Relaxed structures from a DFT study of Si on Al's site near the interface of amorphous Al2O3 on amorphous InGaZn4O7

They can include metastable forms and reference structures, such as a clean host or a free molecule. Learned potentials proposed many of the starting structures, and made any amorphous part.

A periodic cell (Al51Ga11In11O155SiZn44, net moment 1 μB), relaxed in r2SCAN:
273
Lattice="11 0 0 0 11 0 0 0 25.5228" pbc="T T T"
Al 3.617 1.373 0.035
Zn 3.554 4.401 0.05
O 5.504 3.902 0.153
O 8.566 7.76 0.154
Zn 0.554 1.348 0.253
Al 10.68 4.578 0.338
Zn 2.212 7.005 0.421
Zn 5.083 8.623 0.405
Ga 6.629 0.501 0.522
Zn 10.508 7.912 0.471
O 7.006 9.734 0.575
In 7.562 5.808 0.684
O 3.202 8.873 0.79
Zn 8.605 2.298 1.432
O 2.985 5.609 1.431
O 6.004 7.198 1.425
O 3.942 1.881 1.687
O 10.406 1.549 1.832
O 6.86 1.369 2.116
O 7.742 3.977 2.054
O 10.86 4.462 2.119
O 0.877 7.606 2.073
In 7.749 8.449 2.131
In 5.686 3.201 2.292
Zn 4.458 6.512 2.4
O 8.676 6.577 2.527
Zn 1.354 5.679 2.6
Zn 2.367 8.91 2.665
Zn 10.729 10.896 2.828
O 9.548 9.349 2.965
O 1.678 10.695 2.982
Ga 3.051 0.961 3.058
Zn 0.329 2.775 3.176
O 4.861 4.876 3.34
Zn 10.512 7.687 3.543
In 8.934 4.812 3.64
O 3.799 7.911 3.624
O 6.96 9.585 3.661
O 2.16 2.438 3.8
O 4.415 10.98 3.8
Zn 6.331 0.621 3.855
O 5.484 2.498 4.401
O 1.944 5.469 4.46
Zn 5.257 8.976 4.45
Ga 8.658 10.011 4.624
O 10.187 3.358 4.705
In 3.415 3.845 4.709
O 10.293 0.161 4.804
Zn 5.739 5.767 4.845
O 0.954 8.393 4.835
O 9.953 6.327 5.022
Zn 2.62 7.289 5.09
O 7.565 5.024 5.278
Zn 1.019 10.332 5.288
O 7.678 0.441 5.362
O 6.367 7.406 5.569
Zn 4.339 0.594 5.668
In 0.367 4.819 5.769
O 8.932 8.658 5.849
Zn 9.448 1.598 5.902
Ga 8.143 6.868 5.916
O 4.669 4.672 6.113
O 2.489 0.285 6.16
In 6.471 3.256 6.187
O 5.039 9.782 6.22
In 10.788 7.96 6.599
O 1.876 3.594 6.664
O 3.294 7.723 6.84
Zn 6.652 10.805 6.915
Zn 1.547 1.671 7.008
O 5.434 1.474 7.056
O 8.224 2.48 7.149
Zn 5.386 8.151 7.24
O 0.6 6.182 7.444
O 0.829 9.542 7.411
Zn 2.928 9.631 7.35
O 10.739 1.495 7.591
O 8.736 6.856 7.742
Zn 4.7 5.123 7.993
O 6.266 4.037 8.235
Zn 2.376 6.807 8.235
O 6.772 9.615 8.43
Zn 9.727 2.881 8.53
Ga 2.001 3.845 8.527
O 5.612 6.764 8.547
Zn 4.256 1.195 8.568
Zn 0.077 10.846 8.618
Zn 7.015 2.333 8.777
Zn 7.322 5.624 8.838
O 2.601 2.138 8.925
Zn 10.264 5.724 8.932
O 3.883 10.31 8.931
In 8.37 8.496 9.125
O 3.141 5.126 9.159
O 0.424 4.01 9.427
O 8.814 4.473 9.357
O 9.544 10.131 9.693
O 5.706 1.396 9.938
O 2.388 7.719 9.879
O 8.589 2.038 10.078
Zn 5.714 10.227 10.066
O 10.45 7.14 10.257
O 1.182 10.968 10.251
O 7.543 7.087 10.43
Zn 5.543 7.285 10.399
In 2.862 9.612 10.673
Ga 8.579 0.363 10.812
In 2.155 1.702 10.981
Ga 8.444 3.68 11.096
Ga 1.091 7.254 11.06
Zn 3.48 5.115 11.202
O 4.778 8.844 11.26
Ga 5.433 2.465 11.388
O 6.626 3.889 11.377
Zn 0.421 4.394 11.374
Zn 10.809 9.98 11.381
O 7.182 10.375 11.358
O 3.74 3.198 11.62
Zn 8.995 6.938 11.72
O 3.478 0.314 11.827
O 9.62 4.935 11.85
O 4.949 6.132 11.95
O 1.71 5.764 12.069
O 1.191 8.805 12.051
O 9.781 0.39 12.203
O 0.728 2.65 12.176
O 9.377 8.613 12.684
Zn 6.476 5.296 12.772
O 8.47 2.642 12.907
Zn 4.724 7.83 12.967
Zn 7.736 9.574 13.01
O 5.639 1.606 13.135
Ga 10.186 1.956 13.123
Al 4.116 0.535 13.423
O 7.998 6.195 13.634
Zn 0.007 8.577 13.678
Zn 9.676 5.272 13.79
O 3.01 7.519 13.886
Zn 4.267 3.279 13.951
Al 1.994 6.065 14.012
Ga 7.1 2.42 14.101
Zn 1.558 2.687 14.148
O 6.326 8.288 14.12
O 3.186 1.66 14.311
O 6.145 4.051 14.345
O 2.7 4.425 14.26
O 0.226 6.671 14.253
O 4.22 9.981 14.336
O 10.568 3.747 14.405
O 0.176 1.263 14.463
O 7.189 10.612 14.621
O 1.227 9.621 14.834
Al 2.847 8.918 14.926
Al 7.577 7.293 14.966
Al 5.773 9.716 15.235
Al 0.37 10.99 15.565
O 7.774 1.883 15.766
O 9.027 7.832 15.857
Al 8.12 0.179 15.965
O 4.352 5.682 16.016
O 1.829 6.008 16.03
O 9.71 10.435 15.98
Al 10.75 3.774 16.123
Al 5.877 4.75 16.052
Al 0.188 6.701 16.071
O 4.528 3.219 16.185
Al 2.959 4.409 16.154
O 1.485 3.228 16.301
O 6.87 6.338 16.264
O 5.249 0.138 16.597
O 10.075 5.418 16.593
O 3.174 8.426 16.579
O 6.334 8.885 16.703
O 7.349 4.125 17.008
Al 9.723 8.967 16.968
O 0.947 0.468 17.09
Al 4.802 1.77 17.115
O 0.326 8.199 17.081
O 9.852 2.833 17.248
Al 3.483 6.482 17.389
Al 7.939 2.515 17.522
Al 8.47 5.411 17.496
Al 1.55 1.981 17.572
O 7.694 0.02 17.717
Al 6.4 7.462 17.805
Al 1.924 8.657 17.821
O 3.058 4.72 17.946
Al 6.052 10.231 17.957
O 3.243 1.457 18.076
O 6.126 2.277 18.22
O 5.003 6.57 18.431
O 7.764 6.637 18.594
O 2.427 7.214 18.625
O 9.453 9.451 18.664
O 2.361 10.051 18.832
O 1.067 2.936 18.962
O 8.748 1.909 19.103
Al 10.156 3.101 19.102
O 9.134 4.593 19.057
O 5.951 8.854 19.085
Al 8.887 0.146 19.225
Si 3.316 0.302 19.266
O 4.932 0.109 19.408
Al 2.494 4.204 19.509
Al 5.736 3.108 19.707
O 6.444 4.698 20.035
O 0.737 8.476 20.049
Al 9.999 8.507 20.036
O 3.942 3.132 20.102
O 1.113 5.327 20.055
Al 8.182 5.637 20.142
Al 5.179 5.933 20.07
O 10.693 0.302 20.248
Al 2.038 6.968 20.33
O 9.378 6.987 20.465
Al 1.139 10.169 20.451
O 7.719 10.801 20.549
O 3.55 5.605 20.63
Al 5.025 8.642 20.578
O 2.49 0.458 20.695
O 10.474 3.087 20.942
Al 6.107 0.363 21.008
O 3.288 8.362 20.976
O 5.909 2.095 21.138
O 5.847 7.159 21.176
Al 0.535 4.41 21.417
Al 10.713 1.487 21.65
O 9.548 9.216 21.614
O 5.287 9.957 21.693
Al 4.267 2.661 21.838
O 2.16 3.796 22.012
O 8.351 5.568 22.012
O 1.813 6.674 22.133
Al 9.031 7.304 22.184
Al 8.412 10.482 22.214
O 0.986 10.08 22.32
O 9.218 1.138 22.504
Al 3.273 5.354 22.509
Al 2.359 0.339 22.593
O 3.964 1.149 22.709
O 4.708 4.111 22.797
Al 2.962 8.081 22.758
O 6.817 0.345 22.94
O 1.077 1.632 22.858
O 10.761 4.85 22.957
O 7.629 7.978 22.973
O 4.207 6.845 23.144
Al 5.976 7.227 23.077
Al 8.93 4.603 23.341
O 10.438 7.518 23.261
O 7.536 3.389 23.379
Al 10.621 9.324 23.378
Al 5.056 10.524 23.422
Al 7.889 1.674 23.547
O 3.251 9.858 23.485
Al 0.814 6.373 23.671
Al 1.646 3.281 23.756
O 8.96 9.962 23.877
Al 6.029 4.236 24
O 2.265 5.099 24.071
O 5.751 8.864 24.108
O 6.55 5.894 24.187
O 1.941 7.873 24.239
Al 7.706 8.893 24.56
O 3.045 2.75 24.706
Al 2.118 9.583 25.029
O 5.042 0.426 25.064
O 0.399 3.159 25.078
O 9.066 4.729 25.117
O 0.296 9.552 25.071
O 7.994 1.473 25.264
O 2.167 0.354 25.434
O 0.327 6.154 25.421

A periodic cell (Al51Ga11In11O155SiZn44, charge +1), relaxed in r2SCAN:
273
Lattice="11 0 0 0 11 0 0 0 25.5228" pbc="T T T"
Zn 3.565 4.441 0.049
Al 3.603 1.404 0.064
O 8.557 7.789 0.149
Zn 0.524 1.357 0.246
O 5.521 3.967 0.165
Al 10.661 4.604 0.344
Zn 2.206 7.017 0.432
Zn 10.505 7.949 0.43
Zn 5.085 8.657 0.4
Ga 6.625 0.531 0.534
O 7.002 9.766 0.582
In 7.557 5.839 0.659
O 3.206 8.892 0.809
Zn 8.604 2.319 1.44
O 2.98 5.628 1.447
O 6.006 7.217 1.423
O 3.951 1.913 1.715
O 10.401 1.571 1.853
O 6.865 1.391 2.137
O 7.757 4.006 2.06
O 10.847 4.486 2.131
O 0.874 7.631 2.076
In 7.749 8.473 2.116
In 5.7 3.227 2.288
Zn 4.461 6.535 2.392
O 8.693 6.613 2.54
Zn 1.345 5.708 2.597
Zn 2.368 8.925 2.668
Zn 10.73 10.911 2.832
O 9.543 9.376 2.953
O 1.675 10.706 3.023
Ga 3.05 0.974 3.066
Zn 0.331 2.794 3.174
O 4.864 4.896 3.335
Zn 10.488 7.698 3.53
In 8.943 4.838 3.639
O 3.797 7.919 3.632
O 6.95 9.591 3.654
O 2.156 2.451 3.812
O 4.405 10.998 3.821
Zn 6.312 0.635 3.865
O 5.488 2.528 4.393
O 1.949 5.467 4.453
Zn 5.272 8.957 4.457
Ga 8.645 10.015 4.608
O 10.196 3.374 4.706
In 3.429 3.85 4.686
O 10.284 0.163 4.809
Zn 5.736 5.761 4.849
O 0.932 8.376 4.841
O 9.966 6.306 5.029
Zn 2.612 7.298 5.086
O 7.567 5.027 5.277
Zn 1.001 10.312 5.285
O 7.668 0.436 5.363
O 6.356 7.396 5.575
Zn 4.314 0.538 5.699
In 0.381 4.816 5.756
O 8.93 8.635 5.796
Zn 9.439 1.575 5.917
Ga 8.129 6.865 5.919
O 4.655 4.666 6.111
O 2.464 0.247 6.184
In 6.463 3.245 6.185
O 5.059 9.761 6.22
In 10.759 7.928 6.601
O 1.852 3.577 6.662
O 3.278 7.716 6.839
Zn 6.656 10.787 6.922
O 5.422 1.457 7.043
Zn 1.543 1.651 7.022
O 8.221 2.477 7.139
Zn 5.377 8.15 7.259
O 0.593 6.15 7.436
O 0.788 9.509 7.42
Zn 2.868 9.597 7.392
O 10.731 1.476 7.59
O 8.763 6.879 7.733
Zn 4.698 5.108 7.996
O 6.264 4.024 8.222
Zn 2.372 6.776 8.226
O 6.787 9.59 8.432
Zn 9.73 2.857 8.539
Ga 1.999 3.824 8.524
O 5.614 6.747 8.541
Zn 4.259 1.167 8.569
Zn 0.068 10.83 8.627
Zn 7.018 2.326 8.777
O 2.597 2.112 8.903
Zn 7.32 5.609 8.851
Zn 10.262 5.702 8.944
O 3.881 10.28 8.927
O 3.135 5.108 9.146
In 8.381 8.482 9.172
O 8.81 4.452 9.34
O 0.417 3.983 9.416
O 9.546 10.126 9.704
O 5.713 1.371 9.923
O 2.366 7.711 9.852
O 8.588 2.015 10.068
Zn 5.717 10.203 10.067
O 10.427 7.132 10.245
O 1.195 10.953 10.24
O 7.543 7.047 10.429
Zn 5.542 7.258 10.399
In 2.867 9.582 10.681
Ga 8.583 0.353 10.834
In 2.17 1.677 10.978
Ga 1.076 7.235 11.04
Ga 8.449 3.648 11.094
Zn 3.472 5.088 11.222
O 4.784 8.816 11.262
Ga 5.437 2.442 11.375
O 6.63 3.868 11.355
Zn 0.433 4.345 11.375
Zn 10.826 9.995 11.397
O 7.186 10.35 11.353
O 3.74 3.165 11.575
Zn 8.99 6.899 11.741
O 3.495 0.285 11.82
O 9.632 4.896 11.834
O 4.955 6.106 11.939
O 1.698 5.737 12.027
O 1.189 8.785 12.029
O 9.79 0.39 12.215
O 0.758 2.617 12.189
O 9.356 8.597 12.67
Zn 6.476 5.266 12.762
O 8.481 2.614 12.89
Zn 4.736 7.793 12.979
Zn 7.726 9.559 13.018
O 5.66 1.584 13.11
Ga 10.214 1.948 13.166
Al 4.156 0.481 13.41
O 8.016 6.153 13.609
Zn 10.992 8.528 13.646
Zn 9.67 5.173 13.784
O 2.998 7.454 13.851
Zn 4.282 3.244 13.968
Al 1.953 6.014 14.002
Ga 7.113 2.405 14.084
O 6.361 8.256 14.141
Zn 1.618 2.591 14.183
O 2.711 4.39 14.211
O 0.168 6.615 14.177
O 3.256 1.592 14.338
O 6.161 4.034 14.336
O 4.236 9.909 14.31
O 10.542 3.633 14.414
O 0.232 1.171 14.45
O 7.171 10.627 14.614
O 1.222 9.521 14.809
Al 2.85 8.844 14.897
Al 7.626 7.244 14.955
Al 5.784 9.69 15.242
Al 0.386 10.89 15.553
O 7.817 1.899 15.756
O 9.119 7.742 15.848
Al 8.139 0.182 15.942
Al 5.855 4.724 16.046
O 4.341 5.688 15.999
O 1.709 5.923 15.952
Al 0.06 6.677 16.011
O 9.693 10.383 15.961
O 4.514 3.228 16.139
Al 10.842 3.735 16.122
Al 2.942 4.407 16.127
O 1.578 3.163 16.265
O 6.91 6.288 16.253
O 10.008 5.306 16.521
O 3.18 8.338 16.547
O 5.184 0.118 16.583
O 6.428 8.915 16.715
O 7.292 4.045 17.048
Al 9.729 8.938 16.993
O 1.023 0.278 17.079
Al 4.602 1.741 17.051
O 0.319 8.144 17.087
O 10.39 2.601 17.348
Al 3.528 6.48 17.406
Al 8.42 5.358 17.462
Al 1.223 1.93 17.571
Al 7.562 2.345 17.553
O 7.626 0.176 17.695
Al 6.426 7.486 17.816
Al 1.925 8.626 17.777
O 3.048 4.742 17.919
Al 6.026 10.277 17.961
O 3.128 1.449 18.059
O 5.885 2.28 18.22
O 5.036 6.574 18.423
O 7.775 6.626 18.562
O 2.459 7.206 18.635
O 9.398 9.511 18.64
O 2.534 9.928 18.84
O 8.596 2.054 18.991
O 9.203 4.635 19.002
O 1.131 2.866 19.085
Al 10.128 3.083 19.114
O 5.926 8.88 19.07
Si 3.309 0.323 19.222
Al 8.884 0.271 19.25
O 4.931 0.135 19.397
Al 2.435 4.088 19.402
Al 5.657 3.162 19.724
O 6.437 4.727 20.036
O 0.759 8.374 20.033
Al 10.04 8.669 20.049
O 3.885 3.199 20.115
O 1.138 5.251 20.061
Al 8.264 5.69 20.097
Al 5.195 5.98 20.084
O 10.442 0.484 20.166
Al 2.009 6.828 20.303
O 9.335 7.142 20.429
Al 5.019 8.729 20.577
Al 1.78 9.678 20.591
O 7.68 10.876 20.551
O 2.535 0.378 20.689
O 3.571 5.721 20.684
Al 6.072 0.433 21.015
O 10.401 3.133 20.957
O 3.204 8.547 21.024
O 5.829 2.152 21.153
O 5.802 7.246 21.183
Al 0.566 4.348 21.432
Al 10.651 1.496 21.593
O 9.591 9.316 21.65
O 5.257 10.024 21.707
Al 4.164 2.733 21.863
O 8.425 5.601 21.969
O 2.198 3.772 22.069
O 1.814 6.71 22.139
Al 9.032 7.354 22.159
Al 8.408 10.56 22.214
O 1.092 9.977 22.296
O 9.197 1.198 22.546
Al 3.287 5.412 22.531
Al 2.325 0.382 22.579
O 3.907 1.208 22.742
O 1.021 1.617 22.835
O 4.695 4.167 22.82
Al 2.931 8.127 22.826
O 6.789 0.406 22.958
O 10.808 4.839 22.973
O 7.631 8.016 22.956
Al 5.97 7.294 23.076
O 4.197 6.922 23.165
Al 8.954 4.624 23.312
O 10.431 7.539 23.255
Al 10.616 9.353 23.343
O 7.532 3.445 23.374
Al 5.045 10.586 23.44
O 3.259 9.899 23.546
Al 7.864 1.728 23.563
Al 0.803 6.39 23.672
Al 1.626 3.316 23.79
O 8.95 10.005 23.883
Al 6.032 4.287 23.992
O 2.269 5.143 24.09
O 5.764 8.915 24.111
O 6.545 5.948 24.171
O 1.915 7.898 24.277
Al 7.704 8.933 24.548
O 3.015 2.783 24.752
O 0.287 9.607 25.049
O 5.033 0.472 25.089
O 0.376 3.175 25.101
O 9.06 4.764 25.101
Al 2.113 9.623 25.058
O 7.973 1.526 25.282
O 0.313 6.177 25.428
O 2.156 0.38 25.517

A periodic cell (Al51Ga11In11O155SiZn44, charge +1), relaxed in r2SCAN:
273
Lattice="11 0 0 0 11 0 0 0 25.5228" pbc="T T T"
Al 3.62 1.377 0.05
Zn 3.56 4.409 0.045
Zn 0.556 1.352 0.241
O 5.515 3.916 0.168
O 8.567 7.765 0.16
Al 10.685 4.586 0.341
Zn 2.23 6.997 0.4
Zn 5.089 8.629 0.398
Ga 6.637 0.508 0.522
Zn 10.517 7.922 0.45
O 7.008 9.741 0.575
In 7.567 5.821 0.676
O 3.208 8.867 0.794
Zn 8.611 2.309 1.422
O 2.988 5.614 1.435
O 6.012 7.201 1.432
O 3.949 1.891 1.703
O 10.415 1.565 1.84
O 6.869 1.376 2.12
O 7.76 3.988 2.065
O 10.86 4.474 2.129
O 0.876 7.616 2.081
In 7.752 8.46 2.122
In 5.699 3.209 2.284
Zn 4.459 6.524 2.393
O 8.691 6.599 2.549
Zn 1.353 5.702 2.589
Zn 2.366 8.915 2.651
Zn 10.729 10.904 2.82
O 9.546 9.367 2.953
O 1.676 10.697 3.012
Ga 3.05 0.965 3.06
Zn 0.333 2.787 3.174
O 4.865 4.885 3.332
Zn 10.494 7.693 3.536
In 8.943 4.826 3.644
O 3.796 7.916 3.625
O 6.953 9.591 3.65
O 2.162 2.445 3.807
O 4.407 10.993 3.818
Zn 6.315 0.632 3.857
O 5.495 2.52 4.387
Zn 5.269 8.96 4.449
O 1.952 5.47 4.45
Ga 8.646 10.019 4.606
O 10.2 3.374 4.707
In 3.426 3.849 4.684
O 10.283 0.168 4.8
Zn 5.737 5.758 4.843
O 0.931 8.381 4.845
O 9.963 6.309 5.031
Zn 2.612 7.304 5.084
O 7.566 5.026 5.279
Zn 1.001 10.319 5.274
O 7.67 0.442 5.359
O 6.353 7.395 5.57
Zn 4.31 0.541 5.696
In 0.382 4.825 5.755
O 8.926 8.64 5.796
Zn 9.437 1.579 5.919
Ga 8.127 6.868 5.916
O 4.653 4.666 6.106
O 2.458 0.257 6.176
In 6.46 3.246 6.185
O 5.061 9.766 6.212
In 10.756 7.94 6.603
O 1.849 3.587 6.66
O 3.271 7.729 6.84
Zn 6.651 10.803 6.916
O 5.411 1.467 7.041
Zn 1.54 1.659 7.023
O 8.214 2.477 7.145
Zn 5.367 8.158 7.251
O 0.59 6.163 7.435
O 0.781 9.523 7.422
Zn 2.858 9.611 7.392
O 10.725 1.493 7.591
O 8.755 6.89 7.733
Zn 4.694 5.12 7.99
O 6.261 4.039 8.219
Zn 2.364 6.796 8.231
O 6.771 9.615 8.431
Zn 9.721 2.873 8.543
Ga 1.991 3.84 8.523
O 5.608 6.761 8.539
Zn 4.252 1.187 8.572
Zn 0.061 10.846 8.627
Zn 7.009 2.345 8.786
Zn 7.314 5.626 8.848
O 2.583 2.124 8.895
Zn 10.258 5.723 8.945
O 3.867 10.301 8.923
O 3.129 5.126 9.139
In 8.363 8.503 9.156
O 8.804 4.473 9.345
O 0.412 4.007 9.418
O 9.534 10.14 9.694
O 5.702 1.395 9.932
O 2.364 7.727 9.86
O 8.579 2.041 10.076
Zn 5.707 10.226 10.071
O 10.434 7.15 10.248
O 1.176 10.969 10.246
O 7.536 7.073 10.425
Zn 5.532 7.277 10.398
In 2.855 9.608 10.681
Ga 8.571 0.369 10.82
In 2.151 1.699 10.974
Ga 8.433 3.681 11.101
Ga 1.077 7.26 11.054
Zn 3.469 5.11 11.213
O 4.772 8.839 11.251
Ga 5.414 2.471 11.383
O 6.612 3.896 11.361
Zn 0.416 4.391 11.376
Zn 10.803 9.99 11.396
O 7.183 10.361 11.351
O 3.713 3.189 11.548
Zn 8.984 6.937 11.731
O 3.484 0.313 11.814
O 9.615 4.937 11.84
O 4.942 6.131 11.945
O 1.19 8.809 12.045
O 1.701 5.767 12.052
O 9.776 0.404 12.203
O 0.724 2.65 12.164
O 9.382 8.624 12.666
Zn 6.466 5.294 12.775
O 8.462 2.645 12.894
Zn 4.727 7.832 12.971
Zn 7.737 9.577 13.017
O 5.63 1.621 13.128
Ga 10.184 1.969 13.13
Al 4.116 0.53 13.414
O 7.997 6.203 13.62
Zn 0.005 8.577 13.68
Zn 9.673 5.272 13.788
O 3.007 7.519 13.877
Zn 4.284 3.259 14.025
Al 1.994 6.064 14.014
Ga 7.102 2.421 14.1
Zn 1.563 2.686 14.142
O 6.332 8.295 14.115
O 2.706 4.422 14.246
O 0.22 6.667 14.237
O 3.182 1.651 14.301
O 6.154 4.057 14.35
O 4.222 9.978 14.329
O 10.552 3.735 14.396
O 0.186 1.259 14.452
O 7.187 10.624 14.615
O 1.227 9.617 14.83
Al 2.848 8.915 14.925
Al 7.582 7.296 14.963
Al 5.775 9.723 15.237
Al 0.372 10.989 15.56
O 7.778 1.89 15.761
O 9.044 7.829 15.843
Al 8.123 0.185 15.963
O 4.35 5.682 16.013
O 1.818 6.005 16.009
O 9.711 10.436 15.974
Al 10.745 3.769 16.117
Al 5.885 4.763 16.059
Al 0.176 6.705 16.06
O 4.525 3.217 16.181
Al 2.948 4.422 16.152
O 1.483 3.23 16.292
O 6.868 6.347 16.257
O 5.25 0.139 16.596
O 10.073 5.413 16.582
O 3.178 8.421 16.578
O 6.352 8.893 16.701
O 7.352 4.13 17.014
Al 9.726 8.969 16.966
O 0.952 0.469 17.083
Al 4.803 1.771 17.119
O 0.328 8.197 17.079
O 9.852 2.833 17.249
Al 3.497 6.489 17.394
Al 7.939 2.514 17.525
Al 8.482 5.405 17.504
Al 1.55 1.982 17.567
O 7.697 0.035 17.716
Al 6.41 7.468 17.805
Al 1.926 8.656 17.82
O 3.056 4.729 17.942
Al 6.06 10.236 17.956
O 3.244 1.461 18.076
O 6.126 2.284 18.221
O 5.014 6.571 18.431
O 7.774 6.638 18.59
O 2.436 7.218 18.627
O 9.452 9.455 18.662
O 2.363 10.053 18.831
O 1.07 2.94 18.958
O 8.75 1.916 19.11
Al 10.161 3.102 19.105
O 9.145 4.598 19.063
O 5.954 8.859 19.083
Al 8.891 0.152 19.226
Si 3.319 0.304 19.263
O 4.935 0.113 19.406
Al 2.494 4.205 19.501
Al 5.739 3.116 19.709
O 6.451 4.705 20.041
O 0.739 8.476 20.048
Al 10 8.512 20.036
O 3.943 3.144 20.103
O 1.122 5.328 20.061
Al 8.187 5.641 20.145
Al 5.186 5.94 20.073
O 10.697 0.304 20.25
Al 2.044 6.97 20.331
Al 1.144 10.17 20.445
O 9.375 6.995 20.469
O 3.557 5.615 20.637
Al 5.027 8.652 20.579
O 7.722 10.805 20.551
O 2.495 0.464 20.694
O 10.484 3.088 20.947
Al 6.107 0.369 21
O 3.29 8.371 20.98
O 5.909 2.101 21.14
O 5.849 7.168 21.18
Al 0.544 4.411 21.422
O 9.554 9.22 21.619
Al 10.718 1.487 21.652
O 5.287 9.967 21.695
Al 4.266 2.67 21.839
O 2.168 3.799 22.026
O 8.358 5.571 22.02
O 1.816 6.678 22.138
Al 9.033 7.308 22.188
Al 8.414 10.487 22.215
O 0.994 10.082 22.317
O 9.223 1.143 22.507
Al 3.279 5.362 22.512
Al 2.365 0.343 22.583
O 3.965 1.159 22.717
O 4.712 4.116 22.809
Al 2.963 8.09 22.758
O 6.819 0.351 22.948
O 1.081 1.631 22.872
O 10.771 4.851 22.966
O 7.632 7.98 22.978
Al 5.977 7.235 23.077
O 4.208 6.854 23.154
Al 8.939 4.605 23.343
O 10.438 7.523 23.272
O 7.543 3.395 23.39
Al 10.624 9.332 23.37
Al 5.059 10.541 23.421
Al 7.894 1.679 23.547
O 3.252 9.872 23.496
Al 0.815 6.378 23.67
Al 1.65 3.284 23.761
O 8.963 9.968 23.88
Al 6.035 4.242 24.003
O 2.273 5.108 24.082
O 5.755 8.874 24.109
O 6.548 5.903 24.198
O 1.94 7.884 24.24
Al 7.708 8.9 24.556
O 3.042 2.752 24.724
Al 2.122 9.591 25.033
O 5.046 0.436 25.075
O 0.401 3.165 25.089
O 9.07 4.736 25.126
O 0.299 9.567 25.071
O 8.005 1.478 25.268
O 0.334 6.161 25.428
O 2.173 0.352 25.486
